Computed values

formula  symmetry  functional  result  observed
NiTi3V2(PO4)6  R3  r²SCAN+U  bulk over shear modulus 2.09; longitudinal sound speed 8.25 km/s; transverse sound speed 4.46 km/s; mean sound speed 4.98 km/s; Debye temperature 645 K; minimum lattice thermal conductivity 1.8 W/(m K)  -
C6H6O2S  P21/c  r2SCAN meta-GGA  r2SCAN gap without the coupling 2.30 eV  -
Mg5Hg3  P63/mcm  r2SCAN meta-GGA  formation energy -0.23 eV/atom  formation enthalpy -217 kJ/mol for Mg5Hg3 (298 K, Knudsen effusion mass spectrometry)
Cu2ZrTeSeS  C2/m  r2SCAN meta-GGA  energy above hull 45 meV/atom; cohesive energy 4.38 eV/atom; density 5.87 g/cm³; formation energy with spin-orbit coupling -0.834 eV/atom  -